Simulation summary

Ge2HfN4 in P2_1/m
functional: HSE06@PBE
calculated band gap: 3.1 eV

ZrSnS4 in P3m1
functional: DFT-HSE06
calculated band gap: 1.8 eV

cubic barium titanate in Pm-3m, at p = 4 GPa
functional: HSEsol
calculated band gap: 3.0 eV
observed: BaTiO3 (Pm-3m) at ambient pressure: band gap = 3.41 eV (thermal gap from high-temperature equilibrium conductivity (above 600 C), conductivity minimum vs PO2)

HfSSe in P3m1
functional: DFT (LDA)
calculated band gap: 0.3 eV